Calculated properties

| Formula | Space group | System | Functional | Remark | Result |
|---|---|---|---|---|---|
| gaseous SnOBr2 | - | name: dibromooxotin | G0W0@ωB97X-D3(BJ)//ωB97X-D3(BJ) | - | binding energy of occupied level 1 (counted from the highest, with levels of like energy grouped) 10.4 eV |
| an As vacancy near the interface of Al2O3 on As-terminated GaAs(001) | - | 6.5 Å into the GaAs from interface 1, the upper As-terminated (001) face of GaAs against Al2O3, at a site bonded to 4 Ga | HSE06 hybrid DFT | one site in one model; not converged with the cell's size; this method missed its lab check; includes rebonding | mass-weighted displacement ΔQ between the charge states (+1/-1) 11.0 amu^½ Å |
| monoclinic HfO2 | P21/c, #14 | Ba_Hf-F_i, ground-state structure at each charge state q | DD-r2SCAN | not checked against measurements | relaxation volume (charge -3, Fermi level at the valence band top) 27.4 Å³; relaxation volume (charge -3, Fermi level at the conduction band bottom) 23.7 Å³; slope of the formation energy with tensile biaxial strain in the (001) plane (charge -3, Fermi level at the valence band top) -384 meV/%; slope of the formation energy with tensile strain under uniaxial stress along [100] (charge -3, Fermi level at the valence band top) -235 meV/% |
| GaInO4Zn | P2/m, #10 | Si_Ga-F_i, no cation disorder, net spin moment 1 μB in charge state +1 and 0 μB in charge state 0, charge state 0 being a metastable configuration | r2SCAN meta-GGA | the same atoms are lower as another defect; one charge would lose its carrier to a band; this method missed its lab check | transition level above valence band (+1/0) -0.13 eV; transition level below conduction band (+1/0) 1.92 eV |
| alpha-Al2O3 | - | La_Al-O_i, charge -2, atom: Al with 6 O at 1.86 to 1.92 Å, 3.3 Å from the defect | r2SCAN ΔSCF | such values missed their lab check, which had only other elements | core-level Al 2p binding-energy shift (relative to the perfect crystal) -0.96 eV; initial-state part of the Al 2p shift (relative to the perfect crystal) -0.95 eV; final-state (screening) part of the Al 2p shift (relative to the perfect crystal) -0.01 eV |
| Ta(HI)(NH)I4_ad on N-term. ε-TaN(10-11) | - | - | rev-vdW-DF2 | this method missed its lab check; some starts fell apart, so it may be short-lived | formation energy (against Ta(s), HI(g), NH3(g) and H2(g)) -6.95 eV |
| (0001) surface of β-Si3N4 with 6.0 NH2 nm⁻² and 6.0 NH nm⁻² | - | etch step (*N)2(*NH)Si(NH2) + HCl(g) + H2O(g) → (*N)2(*NH)SiCl + H2O(g) + NH3(g) (HCl replacing NH2, with H2O as the proton's relay), A = 1.50 nm² per surface cell | transition-state theory on RPBE//r2SCAN+rVV10 | r2SCAN+rVV10 missed its lab check on barriers; a higher saddle may lie on the way; the saddle covers only a later part of the step | log10 of the rate constant of crossing the barrier in s⁻¹ (from the adsorbed state, 25 °C) -20.2; log10 of the rate constant of crossing the barrier in s⁻¹ (from the adsorbed state, 250 °C) -5.6; log10 of the rate constant of crossing the barrier in s⁻¹ (from the adsorbed state, 600 °C) 2.3 |
| cleavage of the Si–Ge bond by aqueous F⁻ in the Si(GeH3)(SiH3)(OH)-GeH3 cluster model of SiGe | - | extra explicit waters: 3, etchant: 1 M, mechanism: associative | B3LYP-D4/C-PCM | this method missed its lab check; ωB97M-V's barriers for Ge and SiGe are far above those from measured etch rates | Gibbs energy rise at 25 °C (between the two points that set ωB97M-V's barrier) 52.0 kJ/mol |
| a-In-Zn-O (cation ratio In:Zn = 1:5) | - | 14 O atoms (those within 4 Å of the defect) at an O vacancy holding one H (charge +1; as H on metal; the missing O was bonded to 1 In and 3 Zn; nearest metals In at 2.0 Å, Zn at 2.1 Å, Zn at 2.3 Å, Zn at 3.1 Å and Zn at 3.2 Å) | r2SCAN meta-GGA | not checked against measurements; a learned potential made the glass; without the cell's charged background, about 0.2 eV higher per unit of positive charge | mean initial-state O 1s binding-energy shift (relative to the same atoms without the defect) 0.03 eV |
| a-In-Zn-O (cation ratio In:Zn = 2:1) | - | H atom (neighbours In at 1.84 Å (which has 4 O), In at 1.85 Å (4 O); nearest O at 2.55 and 2.58 Å) at an O vacancy holding two H (charge 0; as two H on metals; the missing O was bonded to 3 In and 1 Zn; nearest metals In at 2.0 Å, In at 2.1 Å, In at 2.4 Å, Zn at 2.7 Å and In at 3.3 Å) | HSE06 on r2SCAN geometries | such values missed their lab check, which had only other elements; a learned potential made the glass | quadrupole coupling C_Q of ²H 0.073 MHz; field-gradient asymmetry η 0.10 |
| S-covered CoSi2(111), Si-Co-Si trilayer terminated (0.9 S per nm², starting from the bare surface) | - | reaction 1/2 S2(g) → S(surface), A = 1.10 nm² per surface cell | r2SCAN+rVV10 | not checked against measurements | mean reaction energy (from zero up to this coverage) -2.03 eV |
| cubic O3Y2 | Ia-3, #206 | V_O-H_i, charge state +1, C1 symmetry | HSE06 at r2SCAN's lattice | the H fills the vacancy | mean distance from H to 3 Y neighbours (for the defect's H) 2.380 Å |
| a-Ga-Zn-O (cation ratio Ga:Zn = 1:2) | - | Zn atom (neighbours O at 1.97 and 1.97 Å; H at 1.62 Å; nearest metal Ga at 2.74 Å; 1.22 Å from the defect) at an O vacancy holding one H (charge 0; as H on metal; the missing O was bonded to 1 Ga and 2 Zn; nearest metals Zn at 1.2 Å, Ga at 1.7 Å, Zn at 2.5 Å, Zn at 3.3 Å and Ga at 3.4 Å) | r2SCAN meta-GGA | not checked against measurements; a learned potential made the glass; it may ionize in a larger cell; the isotropic part lacks core polarization; this form is never the stable one in HSE06 | isotropic ⁶⁷Zn hyperfine coupling 47.9 MHz; principal ⁶⁷Zn hyperfine value (smallest in size) 35.7 MHz; principal ⁶⁷Zn hyperfine value (middle in size) 40.5 MHz; principal ⁶⁷Zn hyperfine value (largest in size) 67.6 MHz |
| reaction H2O + Sn(OH)3(OSiF3) → SiF3(OH) + Sn(OH)4 in aqueous solution | - | 1 molar in pure water, molecules treated as undissociated, explicit solvent omitted | r2SCAN-D4/SMD//B3LYP-D4 | checked against only a few measurements | Gibbs energy of reaction at 25 °C -1.2 kJ/mol |
| Ta2C | P-3m1 | Li migration by the interstitial mechanism | r2SCAN meta-GGA | - | Bader charge of Li (at the transition state) 0.74 e; magnetic moment of Li (at the transition state) 0 μB; relaxation volume (at the transition state) 10.4 Å³; shortest Li-C distance (at the transition state) 1.86 Å; shortest Li-Ta distance (at the transition state) 2.01 Å |
| bare (110)-oriented tungsten surface | - | surface W atom (bonded to 10 W, and to C of the adsorbate; 0.1 Å above the adsorbate-free surface's top heavy atom; one of 2 alike) beside the adsorbed product of the step Ni(CO)4 → Ni(CO)3* + CO*, at a coverage of 0.88/nm² | RPBE ΔSCF on r2SCAN+rVV10 geometries | its lab check passed, but had no case like this; the product may have lower forms | core-level W 4f7/2 binding energy (from the Fermi level, calibrated to one measured line) 31.29 eV; core-level W 4f7/2 binding-energy shift (relative to the substrate's own line) -0.10 eV |
| aqueous [Hf(C6H4O2)2(OH)(H2O)2]⁻ ion | - | pentagonal bipyramidal, singlet, ligand bound by 4 phenolic O; ligand, in any protonation state: catecholate | B3LYP-D4/C-PCM with no outer waters | - | shortest bond length from Hf to the ligand's phenolic O 2.138 Å; longest bond length from Hf to the ligand's phenolic O 2.164 Å; bond length from Hf to hydroxide 2.027 Å; shortest bond length from Hf to water 2.330 Å; longest bond length from Hf to water 2.335 Å |
| Ir(111) with no preadsorbed species | - | band of the C-H stretch of CH bonded to two C and Co (5 modes per cell) at the reacting site after the step CoCp(CO)2 → Co(C5H5)(CO)* + CO*, A_cell = 1.0 nm² | r2SCAN+rVV10 | such values missed their lab check in r2SCAN+rVV10; the product may have lower forms | harmonic wavenumber of the band's lowest mode 3199 cm-1; harmonic wavenumber of the band's highest mode 3245 cm-1 |
| wurtzite Zn0.67Mg0.33O with In on 12.5% of the cation sites and compensating vacancies on 6.25% of the cation sites | - | stress-free, one quasi-random Zn23Mg16In6O48 cell | r2SCAN+rVV10 | - | effective coordination number of Zn 4.0; mean bond length of Zn 1.971 Å; effective coordination number of Mg 4.1; mean bond length of Mg 1.985 Å; effective coordination number of In 4.2; mean bond length of In 2.082 Å |
| Au_4/F-TiN(111) (full F layer on the next N sites) | - | adsorbed without reacting with the surface | r2SCAN+rVV10 | this method missed its lab check; a larger cell may hold a lower, longer shape; rests on an intact structure that is metastable against reacting with the surface; an idealized termination | energy of the heaped or upright form less the flat-lying form -0.04 eV |
| amorphous phase of In-Ga-Zn-O with 10:1:1 cation stoichiometry | - | O atom (bonded to 3 In at 2.07 to 2.13 Å), undefected host, quenched structure no. 7 | HSE06 on r2SCAN geometries | such values missed their lab check; a learned potential made the glass | quadrupole coupling C_Q of ¹⁷O 3.47 MHz |
| O6Pb2TiZr | R3m, #160 | Mn_Ti | r2SCAN with HSE06 band edges | a charge may not be stable; less sure for a partly filled d or f shell; the host's gap is unsure; this method missed its lab check | transition level above valence band (0/-1) 2.21 eV; transition level below conduction band (0/-1) 1.67 eV |
| gaseous NiMe | - | name: methylnickel | binary-encounter-Bethe (BEB) theory on G0W0 levels//ωB97X-D3(BJ) | not checked against measurements | total electron-impact ionization cross section at 50 eV 7.11 Å²; total electron-impact ionization cross section at 70 eV 7.67 Å²; total electron-impact ionization cross section at 100 eV 7.78 Å²; total electron-impact ionization cross section at 200 eV 6.84 Å²; total electron-impact ionization cross section at 500 eV 4.54 Å²; total electron-impact ionization cross section at 1000 eV 2.92 Å² |
| Mo | Im-3m, #229 | unsupported (110) film with a thickness of 4.91 nm, made, 22-layer slab at 300 K, current in the [1-1-1] direction | RPBE on rescaled r2SCAN geometries | not checked against measurements | ballistic conductance per width 78.1 G₀/nm; ballistic conductance per cross-sectional area 1.23 ×10¹⁵ S/m²; ratio to the bulk's ballistic conductance per area 1.00; ratio to the bulk's conductivity (at the same constant relaxation time) 0.906 |